Formula	Space group	Case	Theory	Remark	Result	experimental value
B-Nb2O5	C2/c	-	r2SCAN+rVV10	-	formation energy -2.93 eV/atom	Nb2O5 (phase not stated): formation enthalpy -442 kcal/mol
GdGa23B8N32	P1	(011) surface	r²SCAN	may be polar	surface energy 1.92 J/m2	-
ilmenite-type manganese metastannate	R-3	-	r2SCAN+U	-	largest atomic moment 4.21 μB; magnetisation 0.00 T; lead of parallel spins over the best other order -13 meV per magnetic atom	-
monoclinic AlCaGeN3	Cc	-	G₀W₀@r2SCAN	-	computed band gap by G0W0 4.23 eV	-
TlSrPb2SnV3O12	P-1	(001) surface, slab: large	the study of adsorption in HSE06 (starting from r2SCAN's structures)	-	adsorption energy of OH by HSE06 1.34 eV	-
rhombohedral Pt3PdBa4Si4	R3	-	r²SCAN	-	mean energy of a set of vacancies 2.14 eV	-
monoclinic Li2KRbO2	C2/m	-	r2SCAN+rVV10	-	volume 15.2 Å³/atom	-
tetragonal BeSr2Sb2	P42/mcm	-	r2SCAN+rVV10	-	net magnetic moment 0.00 μB/atom	-
Ca2LaMg2Si2O8(AsO4)	I41/acd	-	r²SCAN	-	bulk modulus 135 GPa	-
triclinic TcIn14MgO24	P-1	-	r²SCAN	-	shear modulus 65 GPa; Young's modulus 173 GPa	-
orthorhombic Y3O2	Immm	-	r²SCAN	-	volume 17.6 Å³/atom	-
Cu3Ta7O19	P63/m	-	PBEsol	-	formation energy -2.48 eV/atom	-
rhombohedral NbNiBa2O6	R-3m	-	r2SCAN+U	-	volume 13.2 Å³/atom	-
Cu2ZnSiTe3S	Cm	-	r²SCAN	-	formation energy -0.31 eV/atom	-
trigonal AuMo2N	P-3m1	-	r²SCAN	-	formation energy -0.20 eV/atom	-
orthorhombic GaCa2Si3	Imm2	(110)-oriented surface	r²SCAN	-	work function 3.78 eV	-
Na2MgAlGe2	P-4m2	(001) surface	r²SCAN	-	adsorption energy of whole H2O in r2SCAN -0.53 eV	-
monoclinic MnC2O4·2H2O	C2/c	-	r2SCAN+U+rVV10	-	net magnetic moment 0.00 μB/atom	-
tetragonal Ag2NiY2	I4/mmm	-	r²SCAN	-	bulk modulus 85 GPa	-
orthorhombic AuSc2N	Cmcm	non-spin-polarized	r²SCAN	-	computed band gap 0.00 eV	-
orthorhombic Cu24PbSr7O32	Pmmm	-	r2SCAN+U	-	bulk modulus 99 GPa	-
α-VBiPbO5	-	-	r²SCAN	-	bulk modulus 23 GPa	-
monoclinic V6Sc9C14	C2/m	compare: mixture	LDA	-	volume in LDA 10.91 Å³ per atom; formation energy in LDA -0.627 eV per atom	-
monoclinic Sc2YK3Se2S4	C2/m	-	HSE06	-	formation energy -1.94 eV/atom	-
hexagonal PbCdHf12Ge4C6	P-6	-	r²SCAN	-	volume 16.5 Å³/atom	-
rhombohedral Zn2Au2Ag3	R-3m	-	r²SCAN	-	bulk modulus 115 GPa	-
orthorhombic Mn3CdSi2O8	Pmn21	-	r2SCAN+U	-	net magnetic moment 0.00 μB/atom	-
tetragonal BiBaSe2F	P4/nmm	-	HSE06 with spin-orbit coupling	-	excess of the least direct gap over the band gap by HSE06 with spin-orbit coupling 0.00 eV; narrowing of HSE06's band gap by spin-orbit coupling 0.50 eV	-
orthorhombic PdRbCsGe2	Pmma	(100)-oriented surface	r2SCAN+rVV10	-	surface energy 0.36 J/m2	-
Sc2S3	P21/m	-	r2SCAN+rVV10	-	formation energy -2.17 eV/atom	Sc2S3 (Fddd): formation enthalpy -1171.5 kJ/mol (298 K)
rhombohedral Mn7CoLa3Ca4O24	R3	-	HSE06	-	formation energy -2.31 eV/atom	-
rhombohedral VAl2CoO6	R3	(10-17)-oriented surface	r²SCAN	-	surface energy 1.25 J/m2	-